Computed values

Compound & Symmetry & Case & Method & Remark & Substitution energy [eV] \\
\hline
trigonal Ga$_{7}$AlN$_{5}$P$_{3}$ & P3m1 & As-for-N substitution (site 5 of 5), site fraction 1/15 & DFT-HSE06 & - & 1.32 \\
trigonal Ca$_{2}$MgCu$_{2}$ & P-3m1 & Al-for-Mg substitution, site fraction 1/6 & PET-OMat-S (machine-learned potential) & - & -0.59 \\
triclinic AgC$_{2}$N$_{2}$H$_{4}$S & P-1 & Cd-for-Ag substitution, site fraction 1/6 & PET-OMat-S+D3(BJ) (machine-learned potential) & doubtful: the cell isn't fully relaxed & -0.38 \\
orthorhombic InS & - & Ag-for-S substitution, site fraction 1/16 & DFT-HSE06 & doubtful: it includes the strain energy of another functional's geometry & 3.90 \\
trigonal HfZrTa$_{2}$Te$_{8}$ & P-3m1 & I-for-Te substitution (site 1 of 4), site fraction 1/24 & HSE06+D3(BJ) & - & -0.45 \\
monoclinic Ge$_{5}$Si$_{3}$C$_{6}$ & Cm & P-for-Ge substitution (site 4 of 5), site fraction 1/15 & DFT-HSE06 & doubtful: it includes the strain energy of another functional's geometry & 0.54 \\
monoclinic La$_{2}$ZnTiO$_{6}$ & P2$_{1}$/c & Hf-for-La substitution, site fraction 1/8 & PET-OMat-S (machine-learned potential) & - & 0.94 \\
trigonal Hf$_{3}$ZrS$_{7}$Te & P3m1 & Y-for-Zr substitution, site fraction 1/4 & DFT (LDA) & doubtful: it includes the strain energy of another functional's geometry & -0.22 \\
tetragonal Pd$_{5}$AuAs & P4/mmm & In-for-Pd substitution (11-fold site), site fraction 1/20 & r²SCAN+SOC & doubtful: it includes the strain energy of another functional's geometry & -0.17 \\
InAsO4 & Cmcm & Sn substituting for In, 1 in 8 & r²SCAN+rVV10 & - & 1.44 \\
hexagonal SrCu & P6$_{3}$/mmc & Zn-for-Cu substitution (site 2 of 2), site fraction 1/16 & DFT-HSE06 & - & -0.17 \\
orthorhombic Ba$_{2}$F$_{5}$ & Ibam & S-for-F substitution (site 2 of 3), site fraction 1/20 & DFT-r2SCAN & doubtful & -2.77 \\